Computed values

crystal; space group; theory; result
Ni3Pt3Sn2; Pmmm; DFT-r2SCAN; "ωp 1.53 eV; vF,rms 2.03 ×10⁵ m/s; λ × ρ0 50.1 ×10⁻¹⁶ Ω m²; minimum plasma frequency 1.45 eV; ħω_p (max) 1.63 eV; ρλ product along the best axis 43.6 ×10⁻¹⁶ Ω m²"
NiCoSe2; P-4m2; r²SCAN+rVV10; "ωp 1.68 eV; vF,rms 1.92 ×10⁵ m/s; λ × ρ0 39.5 ×10⁻¹⁶ Ω m²; minimum plasma frequency 0.84 eV; ħω_p (max) 1.97 eV; ρλ product along the best axis 30.2 ×10⁻¹⁶ Ω m²"
YNiGa; Pnma; DFT-r2SCAN; "ωp 3.48 eV; vF,rms 3.73 ×10⁵ m/s; λ × ρ0 16.1 ×10⁻¹⁶ Ω m²; minimum plasma frequency 2.88 eV; ħω_p (max) 3.96 eV; ρλ product along the best axis 12.8 ×10⁻¹⁶ Ω m²"
Sr3Pd4Sn2; C2/m; DFT-r2SCAN; "ωp 3.75 eV; vF,rms 5.10 ×10⁵ m/s; λ × ρ0 20.6 ×10⁻¹⁶ Ω m²; minimum plasma frequency 1.46 eV; ħω_p (max) 5.37 eV; ρλ product along the best axis 11.6 ×10⁻¹⁶ Ω m²"
YPd12In3; P4/mmm; DFT-r2SCAN; "ωp 3.76 eV; vF,rms 3.56 ×10⁵ m/s; λ × ρ0 14.7 ×10⁻¹⁶ Ω m²; minimum plasma frequency 2.93 eV; ħω_p (max) 4.11 eV; ρλ product along the best axis 12.8 ×10⁻¹⁶ Ω m²"
Ag7Al3; C2/m; DFT-r2SCAN; "ωp 7.52 eV; vF,rms 11.6 ×10⁵ m/s; λ × ρ0 10.5 ×10⁻¹⁶ Ω m²; minimum plasma frequency 6.92 eV; ħω_p (max) 7.84 eV; ρλ product along the best axis 9.84 ×10⁻¹⁶ Ω m²"
ScTi5Co6; Immm; DFT-r2SCAN; "ωp 3.85 eV; vF,rms 3.91 ×10⁵ m/s; λ × ρ0 13.8 ×10⁻¹⁶ Ω m²; minimum plasma frequency 3.67 eV; ħω_p (max) 4.04 eV; ρλ product along the best axis 12.7 ×10⁻¹⁶ Ω m²"
V2IrAl; F-43m; DFT-r2SCAN; "ωp 3.15 eV; vF,rms 3.03 ×10⁵ m/s; λ × ρ0 16.8 ×10⁻¹⁶ Ω m²; spin polarization of the current -97 %"
MnSb2O6; C2/m; r²SCAN+U; "ωp 0.77 eV; vF,rms 1.37 ×10⁵ m/s; λ × ρ0 165 ×10⁻¹⁶ Ω m²; minimum plasma frequency 0.68 eV; ħω_p (max) 0.84 eV; ρλ product along the best axis 125 ×10⁻¹⁶ Ω m²"
Au6GaSn2; C2/m; DFT-r2SCAN; "ωp 5.63 eV; vF,rms 9.47 ×10⁵ m/s; λ × ρ0 15.2 ×10⁻¹⁶ Ω m²; minimum plasma frequency 4.82 eV; ħω_p (max) 6.02 eV; ρλ product along the best axis 13.2 ×10⁻¹⁶ Ω m²"
CaMg6In2; P4/mmm; DFT-r2SCAN; "ωp 5.35 eV; vF,rms 8.18 ×10⁵ m/s; λ × ρ0 15.2 ×10⁻¹⁶ Ω m²; minimum plasma frequency 4.28 eV; ħω_p (max) 5.81 eV; ρλ product along the best axis 13.0 ×10⁻¹⁶ Ω m²"
Zr2InC MAX phase; P63/mmc; DFT-r2SCAN; "ωp 3.83 eV; vF,rms 6.33 ×10⁵ m/s; λ × ρ0 21.7 ×10⁻¹⁶ Ω m²; minimum plasma frequency 1.81 eV; ħω_p (max) 4.51 eV; ρλ product along the best axis 16.0 ×10⁻¹⁶ Ω m²"
Ba2B12H12; Fm-3; DFT-r2SCAN; "ωp 1.36 eV; vF,rms 1.39 ×10⁵ m/s; λ × ρ0 41.8 ×10⁻¹⁶ Ω m²; spin polarization of the current 53 %"
CaGaSn2; P4/mmm; DFT-r2SCAN; "ωp 6.56 eV; vF,rms 9.83 ×10⁵ m/s; λ × ρ0 12.2 ×10⁻¹⁶ Ω m²; minimum plasma frequency 6.09 eV; ħω_p (max) 6.78 eV; ρλ product along the best axis 11.7 ×10⁻¹⁶ Ω m²"
RbOs2O6; Fd-3m; DFT-r2SCAN; "ωp 0.75 eV; vF,rms 1.28 ×10⁵ m/s; λ × ρ0 122 ×10⁻¹⁶ Ω m²"
Ba2SrAl2Sn2; Immm; DFT-r2SCAN; "ωp 2.06 eV; vF,rms 4.30 ×10⁵ m/s; λ × ρ0 51.2 ×10⁻¹⁶ Ω m²; minimum plasma frequency 0.74 eV; ħω_p (max) 2.78 eV; ρλ product along the best axis 28.4 ×10⁻¹⁶ Ω m²"
HfNi2B2; I4/mmm; DFT-r2SCAN; "ωp 4.88 eV; vF,rms 4.31 ×10⁵ m/s; λ × ρ0 10.3 ×10⁻¹⁶ Ω m²; minimum plasma frequency 3.81 eV; ħω_p (max) 6.52 eV; ρλ product along the best axis 6.58 ×10⁻¹⁶ Ω m²"
Sc3Mn2Si3; Cmcm; DFT-r2SCAN; "ωp 1.82 eV; vF,rms 1.85 ×10⁵ m/s; λ × ρ0 29.8 ×10⁻¹⁶ Ω m²; minimum plasma frequency 1.59 eV; ħω_p (max) 2.01 eV; ρλ product along the best axis 23.8 ×10⁻¹⁶ Ω m²"
NbCo2Ni; R-3m; DFT-r2SCAN; "ωp 2.65 eV; vF,rms 2.60 ×10⁵ m/s; λ × ρ0 22.8 ×10⁻¹⁶ Ω m²; minimum plasma frequency 2.39 eV; ħω_p (max) 2.76 eV; ρλ product along the best axis 21.7 ×10⁻¹⁶ Ω m²"
SrSnSi; C2/m; DFT-r2SCAN; "ωp 1.66 eV; vF,rms 4.58 ×10⁵ m/s; λ × ρ0 87.7 ×10⁻¹⁶ Ω m²; minimum plasma frequency 1.24 eV; ħω_p (max) 2.17 eV; ρλ product along the best axis 58.0 ×10⁻¹⁶ Ω m²"
VMoC; P3m1; DFT-r2SCAN; "ωp 5.24 eV; vF,rms 5.08 ×10⁵ m/s; λ × ρ0 9.38 ×10⁻¹⁶ Ω m²; minimum plasma frequency 4.97 eV; ħω_p (max) 5.75 eV; ρλ product along the best axis 8.03 ×10⁻¹⁶ Ω m²"
MgRhAuZn; F-43m; DFT-r2SCAN; "ωp 6.42 eV; vF,rms 6.45 ×10⁵ m/s; λ × ρ0 8.91 ×10⁻¹⁶ Ω m²"
Rh2PtSb; P4/mmm; DFT-r2SCAN; "ωp 3.37 eV; vF,rms 3.15 ×10⁵ m/s; λ × ρ0 14.5 ×10⁻¹⁶ Ω m²; minimum plasma frequency 3.23 eV; ħω_p (max) 3.44 eV; ρλ product along the best axis 13.9 ×10⁻¹⁶ Ω m²"
tetragonal Mo5Si3; -; DFT-r2SCAN; "ωp 3.41 eV; vF,rms 3.62 ×10⁵ m/s; λ × ρ0 16.1 ×10⁻¹⁶ Ω m²; minimum plasma frequency 3.22 eV; ħω_p (max) 3.51 eV; ρλ product along the best axis 15.3 ×10⁻¹⁶ Ω m²"
NbCo5; Cmmm; DFT-r2SCAN; "ωp 3.84 eV; vF,rms 3.37 ×10⁵ m/s; λ × ρ0 13.1 ×10⁻¹⁶ Ω m²; minimum plasma frequency 2.82 eV; ħω_p (max) 4.46 eV; ρλ product along the best axis 10.1 ×10⁻¹⁶ Ω m²"
Th3Pt; Cmcm; DFT-r2SCAN; "ωp 3.82 eV; vF,rms 3.86 ×10⁵ m/s; λ × ρ0 14.1 ×10⁻¹⁶ Ω m²; minimum plasma frequency 3.50 eV; ħω_p (max) 4.21 eV; ρλ product along the best axis 11.4 ×10⁻¹⁶ Ω m²"
NaCeSn; P63/mmc; DFT-r2SCAN; "ωp 1.50 eV; vF,rms 4.46 ×10⁵ m/s; λ × ρ0 100 ×10⁻¹⁶ Ω m²; minimum plasma frequency 1.04 eV; ħω_p (max) 2.13 eV; ρλ product along the best axis 55.7 ×10⁻¹⁶ Ω m²"
Rb3Cu8S6; C2/m; DFT-r2SCAN; "ωp 1.45 eV; vF,rms 2.09 ×10⁵ m/s; λ × ρ0 51.6 ×10⁻¹⁶ Ω m²; minimum plasma frequency 0.45 eV; ħω_p (max) 2.08 eV; ρλ product along the best axis 26.5 ×10⁻¹⁶ Ω m²"
Sr2NiCu6Zn; C2/m; DFT-r2SCAN; "ωp 3.49 eV; vF,rms 4.28 ×10⁵ m/s; λ × ρ0 18.7 ×10⁻¹⁶ Ω m²; minimum plasma frequency 2.84 eV; ħω_p (max) 4.04 eV; ρλ product along the best axis 15.2 ×10⁻¹⁶ Ω m²"
PtGe2; Pnnm; DFT-r2SCAN; "ωp 4.34 eV; vF,rms 6.16 ×10⁵ m/s; λ × ρ0 17.1 ×10⁻¹⁶ Ω m²; minimum plasma frequency 3.87 eV; ħω_p (max) 5.14 eV; ρλ product along the best axis 13.7 ×10⁻¹⁶ Ω m²"
anti-ThCr2Si2-type Er2BiO2; I4/mmm; DFT-r2SCAN; "ωp 4.94 eV; vF,rms 12.8 ×10⁵ m/s; λ × ρ0 25.7 ×10⁻¹⁶ Ω m²; minimum plasma frequency 0.28 eV; ħω_p (max) 6.05 eV; ρλ product along the best axis 17.2 ×10⁻¹⁶ Ω m²"
Sb2Te; Cmcm; r²SCAN+rVV10; "ωp 7.64 eV; vF,rms 11.7 ×10⁵ m/s; λ × ρ0 10.3 ×10⁻¹⁶ Ω m²; minimum plasma frequency 6.59 eV; ħω_p (max) 8.54 eV; ρλ product along the best axis 8.40 ×10⁻¹⁶ Ω m²"